Calculated properties

Compound, Space group, System, Theory, Remark, Result
aqueous-phase attack of the HF2⁻ ion that cleaves the Si–N bond of SiH(OH)2-NHSiH3 (a cluster representing silicon nitride), -, "with 3 extra explicit water molecules and 1 M etchant, via an associative route", PBE0-D3(BJ)/SMD//B3LYP-D4, this method missed its lab check; the change with temperature is unreliable; ωB97M-V's Si-N barriers are far below those from measured etch rates, log10 of the per-bond transition state theory rate in s⁻¹ at 80 °C in 1 M etchant 3.2
the gas-phase protolysis ZrF4 + HCl → ZrClF3 + HF, -, -, transition-state theory with Eckart tunneling on ωB97M-V//ωB97X-D3(BJ), this method missed its lab check on rates, log10 of the high-pressure-limit rate constant (cm³ molecule⁻¹ s⁻¹) at 100 °C -15.0; log10 of the high-pressure-limit rate constant (cm³ molecule⁻¹ s⁻¹) at 200 °C -14.5; log10 of the high-pressure-limit rate constant (cm³ molecule⁻¹ s⁻¹) at 300 °C -14.1; log10 of the high-pressure-limit rate constant (cm³ molecule⁻¹ s⁻¹) at 400 °C -13.8
gaseous BH(NHMe)2, -, name: bis(methylamino)borane, B2GP-PLYP-D3(BJ)//ωB97X-D3(BJ), -, IP_vert 8.45 eV
"HfO2 + 6.25 at.% Ce (cation basis), orthorhombic Pbca, antipolar", -, "polar-phase (001) in-plane lattice, ε_∥ = -1%, this phase in its lowest-energy epitaxial orientation, single quasirandom Hf30Ce2O64 supercell", LDA, not checked against measurements, film energy relative to the polar orthorhombic phase (Pca2_1) film -18.5 meV per formula unit
dissociative electron attachment to gas-phase SnCl2 yielding Cl⁻ and SnCl, -, -, CCSD(T)//ωB97X-D3(BJ), not checked against measurements, reaction threshold energy from thermochemistry at 0 K 0.37 eV
cyclo[CH2CH2CH2CHCH]* → cyclo[CH2CH2CHCHCH]* + H* on Co(0001), -, -, rev-vdW-DF2, not checked against measurements, "reaction energy E_rxn, non-interacting separate adsorbates -0.08 eV"
Ir(111) with 3.9 Cl per nm² on its terrace, -, "etch step *IrCl3 + *Cl → IrCl4(g) (the Ir is an adatom, and takes Cl from the terrace), 1.02 nm² cell", RPBE//r²SCAN+rVV10, not checked against measurements; the open-shell product is less sure, "overall activation energy with desorption included, taken as the largest climb from any state to a later one 2.39 eV"
bare amorphous InGaZnO4, -, "surface Ga atom (bonded to 3 O, and to C of the adsorbate; 1.0 Å below the adsorbate-free surface's top heavy atom) beside reacted AlEt3 (split into C4H10Al (on O) and C2H5 (on Ga)), coverage 0.86 per nm²", r²SCAN on r²SCAN+rVV10 geometries, "one small patch, and a learned potential made the glass; other products may be lower", ground-state q_Bader(Ga) 1.67 e; atoms-in-molecules (AIM) charge on Ga with the core vacancy present and its charge counted 2.00 e
amorphous oxide with a metal composition of In:Ga:Zn = 1:3:2, -, "O atom (bonded to 1 In and 3 Zn; 3.03 Å from the defect) at an O vacancy holding two H (charge 0; as two H on metals; the missing O was bonded to 2 In and 1 Ga; nearest metals In at 1.8 Å, Ga at 1.8 Å, In at 2.3 Å, Ga at 3.1 Å and Ga at 3.2 Å)", r2SCAN, not checked against measurements; a learned potential made the glass; with the core hole its sign may differ, initial-state oxygen 1s core-electron binding energy minus its mean value in the film without defects -0.22 eV; initial-state O 1s core-level shift (CLS) from the same atom's binding energy in the pristine structure 0.00 eV
reaction NiI* → Ni* + I* on Ni-terminated δ-Ni2Si(100) (axes b < a < c), -, -, rev-vdW-DF2, this method missed its lab check; no saddle was found on the path, E_a along the proposed path (from the adsorbed reactant) 0.67 eV
water attack on cluster-modeled SiGe (SiH2(OH)-GeH3) with Si-Ge bond rupture in aqueous solution, -, "microsolvated by 3 additional waters, in pure water, associative channel", r²SCAN-D4/SMD//B3LYP-D4, this method missed its lab check, "Gibbs free energy of the reactant complex relative to the separated reactants at 25 °C 11.7 kJ mol⁻¹; ΔG for forming the first intermediate, an adduct, from the separate reactants at 25 °C 78.2 kJ mol⁻¹; Gibbs free energy change at 25 °C from the separated reactants to the second intermediate, with the bond broken and a new group bonded to the central atom 44.0 kJ mol⁻¹; ΔG(TS3, 2 H transfers) vs. separated reactants at 25 °C 43.8 kJ mol⁻¹; relative Gibbs energy of the post-reaction complex (25 °C, separated reactants as zero) -72.1 kJ mol⁻¹"
α-quartz SiO2(0001) with 9.7 F per nm², -, "recoil ejection of SiF2 from the surface, kick along the outward normal to the group SiF2 as a whole, which has 2 Si-O bonds to the surface and whose Si lies 1.29 Å below the highest atom, 1.44 nm² cell at 0 K, one trajectory after a recoil of 17.83 eV", r²SCAN molecular dynamics, "may be off, as the trajectory didn't conserve energy well", increase in potential energy at t = 7.5 fs 2.38 eV; increase in potential energy at t = 16.46 fs 5.76 eV; increase in potential energy at t = 26.15 fs 8.61 eV; increase in potential energy at t = 42.21 fs 11.28 eV; increase in potential energy at t = 79.44 fs 14.18 eV; increase in potential energy at t = 157.06 fs 12.04 eV
regular Al-O bond near the interface of Al2O3 on GaN(0001), -, "1.6 Å into the amorphous Al2O3 from interface 1, the Ga face, (0001), of GaN against Al2O3, total charge 0, reaction: among the atoms of Al-O + HF, a step that breaks O-Al, Al-O and O-Al and forms Ga-O, O-Al, O-Al, O-Al, Al-O and Al-F", r²SCAN+rVV10, one path at one site in one model; not checked against measurements, initial-state energy relative to the isolated neutral site and gas-phase HF 0.07 eV; relative energy of the final state (zero: separated neutral site and HF gas molecule) -0.14 eV
gas-phase reaction SiF3(NCO) → SiF3 + NCO, -, -, ωB97M-V//PBE0-D3(BJ), not checked against measurements, bond dissociation enthalpy at 298 K 535.8 kJ mol⁻¹; G(products) − G(reactants) at 298 K and 1 bar 489 kJ mol⁻¹; G(products) − G(reactants) at 500 K and 1 bar 456 kJ mol⁻¹; G(products) − G(reactants) at 700 K and 1 bar 422 kJ mol⁻¹
NTa, P-6m2, "WC-type, uniaxial tension along [10-10], other stress components relaxed", r2SCAN, -, E (small strain) 595 GPa
dissociation of adsorbed CH2CCH2 into adsorbed CH2CCH and H on the Al/Ir-terminated IrAl(110) surface, -, -, harmonic transition-state theory on optB88-vdW//rev-vdW-DF2, the same calculation in rev-vdW-DF2 missed its lab check on barriers, "log10 k_fwd (s⁻¹) at 200 °C 6.4; log10 k_fwd (s⁻¹) at 300 °C 7.6; log10 k_fwd (s⁻¹) at 400 °C 8.4; log10(k_rev/s⁻¹) at 300 °C, per site at unit coverages 1.1; log10 of the reactive uptake coefficient per gas-surface collision at T = 300 °C 0.0"
amorphous In-Zn-O with In:Zn = 1:3, -, "O atom (neighbours Zn at 1.95 Å (which has 4 O), Zn at 2.00 Å (4 O), Zn at 2.02 Å (4 O), Zn at 2.12 Å (3 O); 3.7 Å from the defect) at an O vacancy (charge 0; the missing O was bonded to 2 In and 2 Zn; nearest metals In at 1.4 Å, Zn at 2.1 Å, In at 2.7 Å, Zn at 3.2 Å and Zn at 3.3 Å)", HSE06 on r²SCAN geometries, such values missed their lab check; a learned potential made the glass; includes a lasting rearrangement of the glass, C_Q(¹⁷O) 1.55 MHz; electric field gradient asymmetry parameter 0.88
monoclinic ZrO2 (P21/c) with compensating vacancies on 1.56% of the O sites and 6.25 cat.% Y successively filling adjacent cation planes perpendicular to the b axis of the polar phase, -, "σ = 0, Zr30Y2O63 supercell", r²SCAN+rVV10, not checked against measurements, calculated bandgap energy (counting any defect levels) 3.95 eV
isolated neutral Sn–Os atom pair, -, "spin-polarized (unrestricted), lowest state found", scalar-relativistic r²SCAN, -, total spin squared ⟨S²⟩ at an interatomic distance of 1.5 Å 0.03; total spin squared ⟨S²⟩ at an interatomic distance of 1.6 Å 2.03; total spin squared ⟨S²⟩ at an interatomic distance of 1.8 Å 2.02; total spin squared ⟨S²⟩ at an interatomic distance of 2 Å 2.06; total spin squared ⟨S²⟩ at an interatomic distance of 2.2 Å 2.17
"bis(N,N'-diisopropylacetamidinato)magnesium adsorbed on hydroxylated α-Al2O3(0001), with 15.3 bridging OH per nm²", -, "molecular adsorption, coverage 0.73 nm⁻²", RPBE-D3//r²SCAN+rVV10, not checked against measurements, adsorption energy (negative if bound) -1.75 eV
adsorbed Al(N(CH3)2)Cl2 on the mixed Al–Sc-terminated (111) facet of Al3Sc, -, -, optB88-vdW//rev-vdW-DF2, the same calculation in rev-vdW-DF2 missed its lab check, "adsorption energy E_ads (negative = bound) -2.11 eV; formation energy relative to Al(s), CH4(g), NH3(g), HCl(g) and H2(g) -2.95 eV"
"acetic acid adsorbed on bare TiN(111), ending in Ti", -, "coverage 1.08 per nm², reacted: split into C2H3O2 (on Ti) and H (on Ti), 1 O-H bond opened", rev-vdW-DF2, the same calculation in r2SCAN+rVV10 missed its lab check; other products may be lower, adsorption energy of the reacted state relative to the gas-phase molecule (negative if exothermic) -5.22 eV
gas-phase reaction WBr4 + H2 → WHBr3 + HBr, -, -, ωB97M(2)//ωB97M-V, not checked against measurements; oxidative addition wasn't searched, single-step enthalpy of the transition state relative to separated reactants at 298 K 117.0 kJ mol⁻¹
fluorite CoSi2(111)/CoSi2(111) interface (Si termination on both sides) with 8.2 × 10¹⁴ B atoms/cm², -, "stack order from bottom to top, close-packed directions parallel, twin-related electrodes", r2SCAN, this method missed its lab check; an idealized interface; the parted faces rebuild, W_sep at the weakest cut 2.98 J m-2